DFT results

Q: What does r2SCAN meta-GGA give for Si: silicon with 2 C, 1 N and 1 H added, and 1 Si removed, structure f2e098?
A: The ΔE vs. initial structure is -4.44 eV.

Q: What does PBEsol give for HfO2: monoclinic HfO2 with 1 C and 1 F added, and 3 O removed, in charge state −1, structure b04db1?
A: The ΔE vs. initial structure is -0.67 eV.